First-principles data

According to vdW-DF3-opt2, ordered Ba<sub>0.5</sub>Ca<sub>0.5</sub>MgPH (space group Imma) (remark: doubtful: it includes the strain energy of another functional's geometry) has an enthalpy of mixing ΔH<sub>mix</sub> from the P4/nmm end members BaMgPH and CaMgPH of 12.95 meV per atom.